DFT results

formula, method, remark, result
"film of CdSe(100) (F-43m) on InP(100) (F-43m), fit 2", r²SCAN+rVV10, -, valence band offset (CdSe relative to InP) -0.11 eV
monolayer Bi2Te3 on NiAl(110), r²SCAN+rVV10, the sheet didn't stay whole, unrelaxed separation energy per unit area 1.387 J m⁻²; interface distance d 2.339 Å; contact work function 4.902 eV; shift of the vacuum level caused by the 2D overlayer -0.430 eV